Calculated properties

tetragonal Ru2PdPt3 (P4/mmm, No. 123) | r²SCAN | energy of formation 0.0 eV/atom
orthorhombic La2Ir5Ga4 (Fmmm, No. 69) | r²SCAN | energy of formation -0.7 eV/atom
Y2Sc5 (C2/m) | r²SCAN | energy of formation 0.1 eV/atom
orthorhombic La3Pd4Cu4 (Immm, No. 71) | r²SCAN | energy of formation -0.5 eV/atom
La2Pd2GeBi (P-6m2) | r²SCAN | energy of formation -1.0 eV/atom
Rb2Ca2(SO4)3 langbeinite | r²SCAN | energy of formation -2.3 eV/atom
triclinic Li3SnV4O12 (P1, No. 1) | r2SCAN+U | energy of formation -2.3 eV/atom
monoclinic NbV2Ga2 (C2/m, No. 12) | r²SCAN | energy of formation -0.2 eV/atom
monoclinic Lu2CuB4O10 (P21/c, No. 14) | r²SCAN | energy of formation -2.8 eV/atom
rhombohedral CuMo6Se8 (R-3, No. 148) | r²SCAN | energy of formation -0.5 eV/atom
triclinic C12H10N2O5 (P-1, No. 2) | r2SCAN+rVV10 | energy of formation -0.3 eV/atom
rhombohedral Li2CaZnF6 (R3, No. 146) | r²SCAN | energy of formation -3.3 eV/atom
orthorhombic Ca2Ir5B4 (Fmmm, No. 69) | r²SCAN | energy of formation -0.7 eV/atom
triclinic PON3F2 (P-1, No. 2) | r2SCAN+rVV10 | energy of formation -1.2 eV/atom
rhombohedral Sc4Pt2Ga (R-3m, No. 166) | r²SCAN | energy of formation -1.0 eV/atom
K2Mg[B6O7(OH)6]2·4H2O (P-1) | r²SCAN | energy of formation -1.9 eV/atom
orthorhombic Ta6NbRu5 (Immm, No. 71) | r²SCAN | energy of formation -0.4 eV/atom
Rb2NaGaCl6 (P-3m1) | r2SCAN+rVV10 | energy of formation -1.9 eV/atom
BaAg3Sb2 (C2/m) | r2SCAN+rVV10 | energy of formation -0.5 eV/atom
monoclinic CaMg14Co (Pm, No. 6) | r²SCAN | energy of formation 0.1 eV/atom
rhombohedral MoTeO6 (R-3, No. 148) | r²SCAN | energy of formation -1.4 eV/atom
orthorhombic La2RuC4 (Ibam, No. 72) | r²SCAN | energy of formation -0.3 eV/atom
ZrTa4Nb5 (P4/mmm) | r²SCAN | energy of formation 0.0 eV/atom
monoclinic LiTlNpCl5 (C2/c, No. 15) | r2SCAN+rVV10 | energy of formation -2.0 eV/atom